Crystal & Space group & Case & Theory & Remark & Result \\
\hline
alpha-Al2O3 & R-3c & F on O's site next to a vacancy of Al, charge -2 & r²SCAN & - & Bader charge of one Al atom 0.9 Å from the defect center 2.51 e; O Bader charge averaged over 2 atoms located 1.5 Å from the center of the defect -1.67 e; Bader charge of one O atom 2.1 Å from the defect center -1.67 e; Bader charge of one O atom 2.2 Å from the defect center -1.67 e; O Bader charge averaged over 2 atoms located 2.6 Å from the center of the defect -1.67 e; Bader charge of one Al atom 2.8 Å from the defect center 2.52 e \\
Al(CH$_{3}$CH(CH$_{2}$)CH$_{3}$)2(ad) → Al(CH$_{3}$CH(CH$_{2}$)CH$_{3}$)(ad) + CH$_{3}$CH(CH$_{2}$)CH$_{3}$(ad) on RhAl(110) (Al/Rh-terminated) & - & - & harmonic transition-state theory on optB88-vdW//rev-vdW-DF2 & the same calculation in rev-vdW-DF2 missed its lab check on barriers & log10 k$_{f}$(200 °C) in s⁻¹ 7.5; log10 k$_{f}$(300 °C) in s⁻¹ 8.4; log10 k$_{f}$(400 °C) in s⁻¹ 9.0; log10 of the reverse rate coefficient in s⁻¹ per surface site at 300 °C, for unit coverages of the reacting species 9.5 \\
reaction Ru(cyclo[C(C(CH3)2)CHCHC(CH3)CHCH])(tmm)* → Ru(tmm)* + cyclo[C(C(CH3)2)CHCHC(CH3)CHCH]* on Ru(0001) & - & tmm: trimethylenemethane & rev-vdW-DF2 & this method puts whole depositions too far uphill & reaction energy for separately adsorbed reactants and products -0.51 eV \\
low-density amorphous structure of InGaZnO$_{4}$ at 5.53 grams per cubic centimetre & - & In atom (neighbours O at 2.10, 2.12, 2.16, 2.20 and 2.25 Å; nearest metal Ga at 2.95 Å; 2.52 Å from the defect) at an O vacancy (charge +1; the missing O was bonded to 2 In and 1 Ga; nearest metals Ga at 1.9 Å, In at 1.9 Å, In at 2.5 Å, Zn at 3.2 Å and In at 3.5 Å) & LAK on r²SCAN geometries & a learned potential made the glass; this form is never the stable one in HSE06 & spin-up minus spin-down s-electron count in the atomic PAW sphere 0.001 electrons; spin-up minus spin-down p occupancy of the atom's PAW sphere -0.001 electrons; local d spin magnetization in the PAW sphere 0.001 electrons \\